First-principles data

- antipolar ZrO$_2$ (Pbca, No. 61) with 3.12% C occupancy of the anion positions and 3.12% of the O positions unoccupied to compensate, stress-free, Zr32C2O60 cell: HSE06 on r²SCAN+rVV10 geometries (remark: not checked against measurements) highest occupied level relative to that of the polar Pca2_1 phase, aligned at the anions 0.02 eV, conduction-band-minimum shift from the polar Pca21 phase's value, anion-aligned -0.01 eV
- (Mg, Ta) co-doped monoclinic HfO$_2$ (P21/c) with 3.12% Mg and 6.25% Ta on the cation sites, stress-free, one quasi-random Hf29Ta2MgO64 cell: HSE06 on r²SCAN+rVV10 geometries (remark: not checked against measurements) highest occupied level relative to that of the polar Pca2_1 phase, aligned at the anions 0.02 eV, conduction-band-minimum shift from the polar Pca21 phase's value, anion-aligned -0.10 eV
- Al/V co-doped tetragonal HfO$_2$ (P42/nmc) with 6.25% Al and 6.25% V on the cation sites, stress-free, one quasi-random Hf28Al2V2O64 cell: HSE06 on r²SCAN+rVV10 geometries (remark: not checked against measurements; the tetragonal cell is distorted, and is tetragonal only on average) highest occupied level relative to that of the polar Pca2_1 phase, aligned at the anions -0.04 eV, conduction-band-minimum shift from the polar Pca21 phase's value, anion-aligned 0.57 eV
- HfO$_2$ in the orthorhombic Pbcn structure with 6.25% Si and 6.25% Ti substitution on the cation sublattice, stress-free, one quasi-random Hf28Si2Ti2O64 cell: HSE06 on r²SCAN+rVV10 geometries (remark: not checked against measurements; the polar phase is strongly distorted) highest occupied level relative to that of the polar Pca2_1 phase, aligned at the anions -0.17 eV, conduction-band-minimum shift from the polar Pca21 phase's value, anion-aligned 0.09 eV
- Eu-doped tetragonal (P42/nmc) Hf$_{0.5}$Zr$_{0.5}$O$_2$ with Eu on 12.5% of cation sites and compensating vacancies on 3.12% of O sites, stress-free, one quasi-random Hf14Zr14Eu4O62 cell: HSE06 on r²SCAN+rVV10 geometries (remark: not checked against measurements; the tetragonal cell is distorted, and is tetragonal only on average; nearer to cubic than to tetragonal; 4f levels left out) highest occupied level relative to that of the polar Pca2_1 phase, aligned at the anions -0.01 eV, conduction-band-minimum shift from the polar Pca21 phase's value, anion-aligned 0.32 eV
- centrosymmetric tetragonal P42/nmc ZrO$_2$ with S on 6.25% of the anion positions, stress-free, Zr32O60S4 cell: HSE06 on r²SCAN+rVV10 geometries (remark: not checked against measurements; the tetragonal cell is distorted, and is tetragonal only on average) highest occupied level relative to that of the polar Pca2_1 phase, aligned at the anions -0.48 eV, conduction-band-minimum shift from the polar Pca21 phase's value, anion-aligned 0.01 eV
- antipolar orthorhombic ZrO$_2$ (Pbca) with 12.5 cat.% Y, 6.25 cat.% Ge and charge-compensating oxygen vacancies (3.12% of O sites), stress-free, one quasi-random Zr26Y4Ge2O62 cell: HSE06 on r²SCAN+rVV10 geometries (remark: not checked against measurements; the polar phase is strongly distorted) highest occupied level relative to that of the polar Pca2_1 phase, aligned at the anions -0.10 eV, conduction-band-minimum shift from the polar Pca21 phase's value, anion-aligned -0.20 eV